CaTi3O(PO4)3 in P21/m was studied in r²SCAN+U, where its other spins edge below the valence band top equals 0.13 eV and its other spins edge above the conduction band bottom equals 0.59 eV.
Within r²SCAN+U, RbPuSn2Br8 in P-1, #2 is found to have an other spins edge below the valence band top of 0.20 eV and an other spins edge above the conduction band bottom of 1.32 eV.
Within r²SCAN+rVV10, Ag2PuI6 in R3, #146 is found to have an other spins edge below the valence band top of 0.10 eV and an other spins edge above the conduction band bottom of 1.67 eV.
Within r²SCAN+U, NaCeP4O12 in P21/c, #14 is found to have an other spins edge below the valence band top of 2.97 eV and an other spins edge above the conduction band bottom of 0.88 eV.
Zn3FeCr8S16 in R3m was studied in r2SCAN meta-GGA, where its other spins edge below the valence band top equals 0.64 eV and its other spins edge above the conduction band bottom equals 0.03 eV.
La3VO5(OH)3 in P21/m, #11 was studied in r²SCAN+U, where its other spins edge below the valence band top equals 1.85 eV and its other spins edge above the conduction band bottom equals 0.62 eV.
V3O5 in P2/c was studied in r²SCAN+U, where its other spins edge below the valence band top equals 2.46 eV and its other spins edge above the conduction band bottom equals 0.82 eV.
cryolite-type Na3TiF6 was studied in r²SCAN+U, where its other spins edge below the valence band top equals 4.68 eV and its other spins edge above the conduction band bottom equals 0.66 eV.
Within r²SCAN+rVV10, C24H16Cu4N30 in P-1, #2 is found to have an other spins edge below the valence band top of 0.26 eV and an other spins edge above the conduction band bottom of 0.26 eV.
Within r²SCAN+U, CuTi3V2(PO4)6 in P1, #1 is found to have an other spins edge below the valence band top of 1.12 eV and an other spins edge above the conduction band bottom of 0.49 eV.
TlU(PO4)2 in P-3m1 was studied in r²SCAN+U, where its other spins edge below the valence band top equals 0.17 eV and its other spins edge above the conduction band bottom equals 0.24 eV.
Within r²SCAN+U, Rb2PuO3 in C2/m, #12 is found to have an other spins edge below the valence band top of 1.34 eV and an other spins edge above the conduction band bottom of 1.15 eV.
Ca2ScPuO6 in P21/c, #14 was studied in r²SCAN+U, where its other spins edge below the valence band top equals 0.71 eV and its other spins edge above the conduction band bottom equals 0.38 eV.
NaEuTi2O6 in Pmn21, #31 was studied in r2SCAN meta-GGA, where its other spins edge below the valence band top equals 0.22 eV and its other spins edge above the conduction band bottom equals 2.11 eV.
ZnFeVO4 in C2/m was studied in r²SCAN+U, where its other spins edge below the valence band top equals 1.24 eV and its other spins edge above the conduction band bottom equals 1.42 eV.
Within r²SCAN+rVV10, Ba3PuSe7 in Imm2, #44 is found to have an other spins edge below the valence band top of 0.18 eV and an other spins edge above the conduction band bottom of 0.47 eV.